First-principles data

Within rev-vdW-DF2, chd adsorbed on Ru(0001) precovered with 4.9 C2H5 per nm² (1.02 nm² cell, chd: 1,3-cyclohexadiene) (remark: the layer has a lower arrangement that the search missed; the search may have missed a lower arrangement of the layer) is found to have a net Bader charge of the adsorbate of -0.45 e, a ΔΦ (after minus before adsorption) of 0.05 eV and an ω_max of the adsorbate (harmonic) of 3077 1/cm.
Si2H6 adsorbed on Ir(111) precovered with 7.8 Cl per nm² (1.03 nm² cell) was studied in rev-vdW-DF2 (remark: the layer rearranges into a higher form than its reference, and a lower one may exist; a pose with a barely broken bond is lower; an adsorbed state may be short-lived; it may split as it lands; the search may have missed a lower arrangement of the layer), where its net Bader charge of the adsorbate equals 0.40 e, its ΔΦ (after minus before adsorption) equals -0.21 eV and its ω_max of the adsorbate (harmonic) equals 2193 1/cm.